First-principles data

Task: estimate the DFT-r2SCAN result for the oxygen-containing [1-10] symmetric tilt boundary Σ11(113) in bcc molybdenum (solute in interstitial positions, 1.01 per nm² of boundary area).
Answer: shortest O-Mo distance 2.05 Å, Bader charge of the O solute -1.24 e and expansion normal to the boundary, relative to the clean one 0.04 Å